First-principles data

zircon-type HfO4Si, Al-Ti pair (Al_Si–Ti_Hf), charge +1, spin 1, about C1 symmetry, nucleus: Si with 4 O at 1.60 to 1.65 Å, 3.47 Å from the atom with the most spin; HSE06 (remark: the isotropic part lacks core polarization); ²⁹Si isotropic hyperfine coupling constant: 7.36 MHz; axial spin-dipolar term b of the ²⁹Si A-tensor (A∥ = a_iso + 2b): 0.28 MHz
diamond cubic Si, As-Se pair (As_Si–Se_Si), charge 0, spin 1/2, about C3v symmetry, nucleus: Si with 3 Si at 2.33 to 2.34 Å and 1 Se at 2.41 Å, with the most spin, mean of 3 alike; r2SCAN on HSE06 geometries (remark: probably depends on the cell's size; the isotropic part lacks core polarization); ²⁹Si isotropic hyperfine coupling constant: -34.9 MHz; axial spin-dipolar term b of the ²⁹Si A-tensor (A∥ = a_iso + 2b): -11.9 MHz
4H-CSi, Au replacing Si, 4H polytype, charge -1, spin 1, on the hexagonal site of Si, about Cs symmetry, nucleus: Si with 4 C at 1.82 to 1.89 Å, 3.16 Å from the atom with the most spin; HSE06 (remark: the ground state is unsure; the isotropic part lacks core polarization); ²⁹Si isotropic hyperfine coupling constant: 7.67 MHz; axial spin-dipolar term b of the ²⁹Si A-tensor (A∥ = a_iso + 2b): 0.23 MHz
N2OSi2 (Cmc2_1), Bi replacing Si, charge 0, spin 1/2, about C1 symmetry, nucleus: Si with 1 O at 1.63 Å and 3 N at 1.68 to 1.72 Å, 4.67 Å from the atom with the most spin; DD-PBE0 on HSE06 geometries (remark: the isotropic part lacks core polarization); ²⁹Si isotropic hyperfine coupling constant: 9.94 MHz; axial spin-dipolar term b of the ²⁹Si A-tensor (A∥ = a_iso + 2b): -0.66 MHz
beta-N4Si3, Rh interstitial, charge 0, spin 1/2, about C1 symmetry, nucleus: Si with 4 N at 1.74 to 1.76 Å, 2.52 Å from the atom with the most spin; r2SCAN on HSE06 geometries (remark: the isotropic part lacks core polarization); ²⁹Si isotropic hyperfine coupling constant: 5.91 MHz; axial spin-dipolar term b of the ²⁹Si A-tensor (A∥ = a_iso + 2b): 0.38 MHz
low quartz (O2Si), Al-S pair (Al_Si–S_O), charge 0, spin 1/2, about C1 symmetry, nucleus: Si with 3 O at 1.59 to 1.60 Å and 1 S at 2.12 Å, 2.12 Å from the atom with the most spin; HSE06 (remark: the isotropic part lacks core polarization); ²⁹Si isotropic hyperfine coupling constant: 25.4 MHz; axial spin-dipolar term b of the ²⁹Si A-tensor (A∥ = a_iso + 2b): 0.53 MHz
zinc blende GeSi (F-43m), Hg replacing Si, an ordered alloy, charge +1, spin 3/2, about Td symmetry, nucleus: Si with 4 Ge at 2.40 Å, 6.8 Å from the atom with the most spin, mean of 12 alike, the higher in isotropic coupling's size of 2 such; PBEsol on HSE06 geometries (remark: the ground state is unsure; probably depends on the cell's size; sensitive to the k-mesh; the isotropic part lacks core polarization); ²⁹Si isotropic hyperfine coupling constant: 0.61 MHz; axial spin-dipolar term b of the ²⁹Si A-tensor (A∥ = a_iso + 2b): -0.20 MHz
alpha-Al2O3, Hf-Si pair (Hf_Al–Si_Al), charge +1, spin 1/2, about C3 symmetry, nucleus: Si with 3 O at 1.68 Å, part of the defect and with the most spin; r2SCAN on HSE06 geometries (remark: this charge is never the stable one; the isotropic part lacks core polarization); ²⁹Si isotropic hyperfine coupling constant: -1329 MHz; axial spin-dipolar term b of the ²⁹Si A-tensor (A∥ = a_iso + 2b): -48.3 MHz